Calculated properties

crystal & symmetry & method & result \\
\hline
strontium silver germanide (SrAg$_{2}$Ge$_{2}$) & I4/mmm & r2SCAN meta-GGA & plasma frequency 5.42 eV; RMS Fermi velocity 9.03 ×10⁵ m/s; ρ·λ 15.5 ×10⁻¹⁶ Ω m²; ω$_{p}$,min 4.91 eV; ħω_p (max) 6.34 eV; product of resistivity and electron mean free path along the most favourable axis 11.7 ×10⁻¹⁶ Ω m² \\
silver gold zinc silicide (AgAu$_{4}$Zn$_{2}$Si) & R$\bar{3}$m & r2SCAN meta-GGA & plasma frequency 7.16 eV; RMS Fermi velocity 11.2 ×10⁵ m/s; ρ·λ 11.1 ×10⁻¹⁶ Ω m²; ω$_{p}$,min 6.69 eV; ħω_p (max) 7.39 eV; product of resistivity and electron mean free path along the most favourable axis 10.5 ×10⁻¹⁶ Ω m² \\
LaRuSbO & P4/nmm & r2SCAN meta-GGA & plasma frequency 2.40 eV; RMS Fermi velocity 3.94 ×10⁵ m/s; ρ·λ 34.8 ×10⁻¹⁶ Ω m²; ω$_{p}$,min 0.29 eV; ħω_p (max) 2.93 eV; product of resistivity and electron mean free path along the most favourable axis 23.3 ×10⁻¹⁶ Ω m² \\
FeCo10B3 & Fm-3m & r2SCAN meta-GGA & plasma frequency 2.25 eV; RMS Fermi velocity 1.42 ×10⁵ m/s; ρ·λ 19.5 ×10⁻¹⁶ Ω m²; transport spin polarisation 59 % \\
chromium tin selenide (CrSnSe$_{3}$) & P2$_{1}$/m & r²SCAN+rVV10 & plasma frequency 1.03 eV; RMS Fermi velocity 2.35 ×10⁵ m/s; ρ·λ 114 ×10⁻¹⁶ Ω m²; ω$_{p}$,min 0.78 eV; ħω_p (max) 1.19 eV; product of resistivity and electron mean free path along the most favourable axis 85.6 ×10⁻¹⁶ Ω m² \\
tantalum chromium silicide (TaCrSi$_{4}$) & C2/m & r2SCAN meta-GGA & plasma frequency 3.80 eV; RMS Fermi velocity 4.83 ×10⁵ m/s; ρ·λ 17.3 ×10⁻¹⁶ Ω m²; ω$_{p}$,min 2.71 eV; ħω_p (max) 4.78 eV; product of resistivity and electron mean free path along the most favourable axis 12.4 ×10⁻¹⁶ Ω m² \\
barium iridium oxide (Ba$_{2}$IrO$_{4}$) & I4$_{1}$/acd & r2SCAN meta-GGA & plasma frequency 2.18 eV; RMS Fermi velocity 2.94 ×10⁵ m/s; ρ·λ 33.2 ×10⁻¹⁶ Ω m²; ω$_{p}$,min 0.26 eV; ħω_p (max) 2.67 eV; product of resistivity and electron mean free path along the most favourable axis 22.3 ×10⁻¹⁶ Ω m² \\
intermetallic U$_{2}$Ir$_{2}$Sn & P4/mbm & r2SCAN meta-GGA & plasma frequency 1.80 eV; RMS Fermi velocity 1.34 ×10⁵ m/s; ρ·λ 23.7 ×10⁻¹⁶ Ω m²; ω$_{p}$,min 1.71 eV; ħω_p (max) 1.98 eV; product of resistivity and electron mean free path along the most favourable axis 18.7 ×10⁻¹⁶ Ω m² \\
intermetallic LaZrRh & P4/nmm & r2SCAN meta-GGA & plasma frequency 4.34 eV; RMS Fermi velocity 4.27 ×10⁵ m/s; ρ·λ 11.7 ×10⁻¹⁶ Ω m²; ω$_{p}$,min 4.15 eV; ħω_p (max) 4.70 eV; product of resistivity and electron mean free path along the most favourable axis 10.9 ×10⁻¹⁶ Ω m² \\
nickel vanadium sulfide (Ni$_{2}$VS$_{4}$) & Imma & r2SCAN meta-GGA & plasma frequency 1.63 eV; RMS Fermi velocity 2.35 ×10⁵ m/s; ρ·λ 48.9 ×10⁻¹⁶ Ω m²; ω$_{p}$,min 1.38 eV; ħω_p (max) 1.80 eV; product of resistivity and electron mean free path along the most favourable axis 41.1 ×10⁻¹⁶ Ω m² \\
Ti3NbMn8 & P3m1 & r2SCAN meta-GGA & plasma frequency 1.67 eV; RMS Fermi velocity 1.79 ×10⁵ m/s; ρ·λ 33.5 ×10⁻¹⁶ Ω m²; ω$_{p}$,min 1.21 eV; ħω_p (max) 2.34 eV; product of resistivity and electron mean free path along the most favourable axis 17.9 ×10⁻¹⁶ Ω m² \\
CdBi2 & Pnnm & r²SCAN+rVV10 & plasma frequency 5.91 eV; RMS Fermi velocity 9.30 ×10⁵ m/s; ρ·λ 14.6 ×10⁻¹⁶ Ω m²; ω$_{p}$,min 4.60 eV; ħω_p (max) 7.81 eV; product of resistivity and electron mean free path along the most favourable axis 9.36 ×10⁻¹⁶ Ω m² \\